DFT results

- polar orthorhombic (Pca21) HfO2 with Al on 6.25% of the cation sites and compensating vacancies on 1.56% of the O sites, (111) film at -2% biaxial strain, one quasi-random Hf30Al2O63 cell: r2SCAN+rVV10 (remark: the polar phase is strongly distorted) effective coordination number (ECN) of Al 4.4, average bond length of Al 1.840 Å, effective coordination number (ECN) of Hf 6.5, average bond length of Hf 2.114 Å, effective coordination number (ECN) of O 3.2, average bond length of O 2.094 Å